DFT results

1. surface-bound CH2CHCH2 on the mixed Co/Si-terminated (100) plane of CoSi, simulation cell of 1.17 nm² in the surface plane: rev-vdW-DF2 (remark: not checked against measurements) average formation energy per adsorbate at a coverage of 0.9 nm⁻², relative to gas-phase CH4 and H2 1.83 eV, average formation energy per adsorbate at a coverage of 1.7 nm⁻², relative to gas-phase CH4 and H2 1.86 eV, average formation energy per adsorbate at a coverage of 2.6 nm⁻², relative to gas-phase CH4 and H2 1.92 eV, average formation energy per adsorbate at a coverage of 3.4 nm⁻², relative to gas-phase CH4 and H2 1.96 eV, average formation energy per adsorbate at a coverage of 4.3 nm⁻², relative to gas-phase CH4 and H2 2.14 eV, average formation energy per adsorbate at a coverage of 5.1 nm⁻², relative to gas-phase CH4 and H2 2.42 eV